Computed values

According to r2SCAN, the (210) antiperovskite Er₃AlC surface has a work function of 3.08 eV.
At the r2SCAN level, the (130) LuFe₄Ge₂ surface (#58) shows a work function of 4.22 eV.
According to r2SCAN, the (103) YCu₂Ge₂ surface (#139) has a work function of 4.13 eV.
At the r2SCAN level, the (114) surface of SrAu2Al2 (I4/mmm) shows a work function of 3.45 eV.